Simulation summary

Crystal; Symmetry; Case; Theory; Remark; Result; observed
monoclinic AlNbO4; -; -; SCAN; doubtful; mean electron mass 1.36 m_e; -
Ni2Th; Fd-3m, No. 227; with the lattice vectors of ThIr2; SevenNet-0 (machine-learned potential); -; "longitudinal speed of sound in a polycrystal 2.445 km/s; transverse speed of sound in a polycrystal 0.653 km/s; elastic Debye temperature 82.91 K"; -
alpha-N4Si3; P31c, No. 159; +4.5% shear deformation between [1-100] and [0001]; GFN1-xTB (tight binding); -; mean electron mass 0.88 m_e; N4Si3 (amorphous): electron mass = 0.5 m_e (film, approximate value)
ScSr2NbO6; P4/mmm; -; PBEsol; doubtful; hole mass (harmonic mean over directions) 1.399 m_e; -
FeH6MgZn; F-43m, No. 216; -; MACE-MPA-0+D3(BJ) (machine-learned potential); -; "longitudinal speed of sound in a polycrystal 7.070 km/s; transverse speed of sound in a polycrystal 3.769 km/s; elastic Debye temperature 666.5 K"; -
Al2GaInSb4; P3m1, No. 156; P3m1 configuration, 40% heteroatomic pairs; PBEsol; -; "lattice constant a 4.403 Å; lattice constant c 14.49 Å; density 4.951 g/cm³; mean distance to the nearest neighbour 2.685 Å"; -
AlAsGa3Sb3; R3m, No. 160; -; PBE; doubtful; density of states within about 0.2 eV of the Fermi level 0.034 states/eV per atom; -
Cl2Mn; C2/m, No. 12; (001)-plane biaxial strain: -1.2%; rVV10; -; volume 22.4 Å³/atom; -